Computed values

Calculations on the (110) surface of Sr2Ca in I4/mmm (14.5 Å film) with GGA-PBEsol yield an E_vac − E_F of 2.6 eV.

Calculations on a (110) film of Sn (about 8 Å thick, with Si for the outermost Sn) with BLYP yield an E_vac − E_F of 3.7 eV.

Calculations on a (100) slab of SrZn₃ intermetallic in Pmmn, no. 59 (4.3 Å film) with r²SCAN yield an E_vac − E_F of 3.2 eV.

With MVS, we obtain for a slab model of the (0001) surface of CoNi₂ intermetallic (about 12 Å thick ({111} on the underlying cubic axes), with Fe for the outermost Ni) an E_vac − E_F of 5.0 eV.